First-principles data

According to r²SCAN, trigonal OsRh3Be16Al4 [#156] has a crystal density of 5.49 g cm⁻³, an energy above the convex hull of competing phases of -6 meV per atom, an atomization energy per atom of 4.69 eV atom⁻¹ and a DOS at EF of 0.12 per eV per atom. According to HSE06, Na2O2 [P63/mmc] has a calculated Eg (direct) of 3.77 eV. According to r²SCAN, tetragonal Nb2RhB2 [#128] (spin-orbit: if heavy) has a ρph(300 K) along the best-conducting direction (r2SCAN, SOC-corrected where applicable) of 118.47 μΩ·cm, a ratio of worst-direction to best-direction resistivity in r2SCAN, after any SOC correction of 1.00, a Ziman resistivity ρe-ph at T = 77 K (r²SCAN plus SOC correction, if any) of 15.78 μΩ·cm, a phonon-limited temperature coefficient of resistivity α (300 K) of 0.394 % per K, a τ_Drude (300 K, r2SCAN, SOC-corrected where applicable) of 4.8 fs and a plasma energy ħω_p calculated with r2SCAN, including any SOC shift of 2.92 eV. According to GLLB-SC, orthorhombic Hf2ZrO3N2 [#63] has a calculated offset of the lowest direct bandgap above the fundamental bandgap with the GLLB-SC functional of 0.00 eV. According to r²SCAN+U, monoclinic CaFeSbO5(110) [#15] has an E_vac − E_VBM of 6.22 eV. At the r²SCAN level, rhombohedral InTa2Se4 [#166] (remark: the magnetic order is undecided) shows a largest atomic magnetic moment of 0.09 μB, a magnetization of 0.03 T, an unsigned degree of spin polarisation at EF of 24 % and a magnetic energy difference ΔE = E_other − EFM (lowest-energy other order) of 0.0 meV per magnetic atom. At the r²SCAN level, DyThNi4 [Pmmm] shows a formation enthalpy of -0.37 eV atom⁻¹. According to perturbation theory (r²SCAN), monoclinic AgCuSiTe3 [#9] (temperature: 600, bands: hse06, carriers: electrons, doping: 19) has a clamped-ion permittivity ε∞ used for AMSET transport calculations of 12.9. At the r²SCAN level, wurtzite AgBr shows a calculated band-gap energy of 1.56 eV. When AgBr (Fm-3m) is measured, the band gap is 2.71 eV (single crystal, indirect, cryogenic temperature). At the AMSET (on r²SCAN's bands) level, monoclinic SbAsSe3 [#14] (wavelength: 430, thickness: 500, diameter: 20, bias: 1.2, gap: HSE06, bands: semilocal) shows a μe in the photodiode of 16.6 cm² V⁻¹ s⁻¹ and a hole drift mobility in the photodiode of 45.7 cm² V⁻¹ s⁻¹. At the r²SCAN level, hexagonal Pt2HfAl [#194] shows a formation enthalpy of -1.25 eV atom⁻¹. According to PBEsol, rhombohedral ZnGa3Al3 [#146] has a crystal density of 5.13 g cm⁻³, an energy above the convex hull of competing phases of 34 meV per atom and a DOS at EF of 0.35 per eV per atom. According to r²SCAN, monoclinic LiSc3As2TeS [#11] has a shear modulus of 29 GPa and a Young's modulus E of 75 GPa. At the r²SCAN+U, with HSE06's ε∞ level, orthorhombic MnTi2O5 [#63] shows a highest Γ-point phonon frequency including LO–TO splitting of 844 cm⁻¹ and a Δn(0) of 1.04. According to r²SCAN with the coupling to phonons, hexagonal Ti3NbN4 [#194] has a γ (r2SCAN, with SOC correction if any) of 17.61 mJ/(mol K²). At the r²SCAN level, monoclinic CsMoBr4 [#14] shows a net magnetic moment μ of 0.00 μB per atom.